Computed values

| Formula | Case | Method | Remark | Initial-state oxygen 1s core-electron binding energy minus its mean value in the film without defects [eV] | Initial-state contribution to the O 1s binding energy shift, referenced to the same atom with no defect present [eV] |
|---|---|---|---|---|---|
| a-InGaZnO₄ at a low density of 5.24 g/cm³ | O atom (bonded to 1 In, 1 Ga and 2 Zn; 3.52 Å from the defect) at an O vacancy holding one H (charge +1; as H on metal; the missing O was bonded to 1 In, 1 Ga and 1 Zn; nearest metals In at 2.1 Å, Zn at 2.4 Å, Ga at 3.3 Å, In at 3.5 Å and Zn at 3.7 Å) | r²SCAN | not checked against measurements; a learned potential made the glass; includes a lasting rearrangement of the glass; without the cell's charged background, about 0.2 eV higher per unit of positive charge; with the core hole its sign may differ | -0.04 | 0.14 |